First-principles data

crystal; symmetry; method; result
ZrFeBC; P4/nmm; DFT (r2SCAN); "Zr 4d orbital occupancy per atom 2.7; zirconium 4d band centre (filled states only, Fermi level at zero) -3.91 eV; Fe 3d orbital occupancy per atom 6.8; iron 3d band centre (filled states only, Fermi level at zero) -2.58 eV; B 2p orbital occupancy per atom 2.7; boron 2p band centre (filled states only, Fermi level at zero) -4.68 eV"
La8Al; I4/mmm, tetragonal; DFT (r2SCAN); "La 5d orbital occupancy per atom 2.3; lanthanum 5d band centre (filled states only, Fermi level at zero) -0.97 eV; La 4f orbital occupancy per atom 0.1; lanthanum 4f band centre (filled states only, Fermi level at zero) -0.61 eV; Al 3p orbital occupancy per atom 1.9; aluminum 3p band centre (filled states only, Fermi level at zero) -1.38 eV"